Simulation summary

MgGaAlS4 (#82), free carriers (electrons) / HSE06 + spin-orbit coupling / thermopower at 600 K for a doping level of 1e+18 cm⁻³ -443 uV/K / thermopower at 600 K for a doping level of 1e+19 cm⁻³ -252 uV/K / thermopower at 600 K for a doping level of 1e+20 cm⁻³ -115 uV/K / thermopower at 600 K for a doping level of 1e+21 cm⁻³ -91 uV/K